orthorhombic NbVO$_5$ [No. 62], zirconium-for-vanadium substitution (Zr$_{V}$), sublattice concentration 1/4 | r²SCAN+D3(BJ)-ATM | substitution energy 0.61 eV
Nb4IrPd3Si4 [Pm], Mo substituting for Nb (site 3 of 4), 1 in 8 | DFT-PBEsol | substitution energy 0.97 eV